Formula & Symmetry & Case & Method & Remark & Work function Φ [eV] \\
\hline
Ta3NbC2N2 & P-6m2 & (11-20) surface, 6.0 Å film & HSE06 & - & 4.34 \\
FeRh5Pt4 & P4/mmm & (101) surface, 10.7 Å film & r2SCAN & not the ground state; doubtful & 4.80 \\